First-principles data

WRhPt3 (C2/c) | r2SCAN meta-GGA | average volume of tungsten atoms by Bader partitioning: 12.7 Å^3 | average volume of rhodium atoms by Bader partitioning: 13.9 Å^3 | average volume of platinum atoms by Bader partitioning: 16.0 Å^3
ZnZr2Se4 (Fd-3m) | r2SCAN meta-GGA | ε″ (interband, 3 eV): 5.5 | ε″ (interband, 5 eV): 9.3